First-principles data

Compound	Space group	experiment	Theory	Remark	Enthalpy of formation [eV/atom]
Rh2Ir	I41/amd	-	r²SCAN	-	0.0
Cd2SnO4	Pbam	-	SevenNet-l3i5 (machine-learned potential)	-	-1.3
Cr2Te2BrI	Pmm2	-	HSE06+D3(BJ)	doubtful: it includes the strain energy of another functional's geometry	-0.8
SnCo	P63/mmc	SnCo (P6/mmm): formation enthalpy -7 kcal/mol (298 K)	MACE-MPA-0 (machine-learned potential)	-	0.0
ScGa2N3	Cmc21	-	r2SCAN+D3(BJ)-ATM+SOC	doubtful: it includes the strain energy of another functional's geometry	-1.1
InCuAu3	P21/c	-	GGA-PBEsol	-	-0.1
TiHf3C4	Cmce	-	GGA-PBEsol	-	-0.4
Al4AuPtBa2	Amm2	-	PET-OMAD-S (machine-learned potential)	-	-0.6
HfO2	Pmn21	HfO2 (phase not stated): formation enthalpy -1136 kJ/mol	LDA	doubtful: it includes the strain energy of another functional's geometry	-4.0
Rh12PtCo2	I4/m	-	PET-OMat-S (machine-learned potential)	-	0.0
TiFeP	P-62m	-	HSE06	doubtful: it includes the strain energy of another functional's geometry	-0.7
Hf4Y3LaO14	R-3m	-	SevenNet-0 (machine-learned potential)	-	-3.6